Simulation summary

CuAlSeS [Cc] | HSE | computed electronic band gap 2.69 eV
Sr3LaTi2O8 [P1] | HSE | computed electronic band gap 1.33 eV
chalcopyrite ZnGeSb2 | GW (G₀W₀@HSE06) | computed electronic band gap 0.67 eV
Li5NI2 [Immm] | HSE | computed electronic band gap 3.49 eV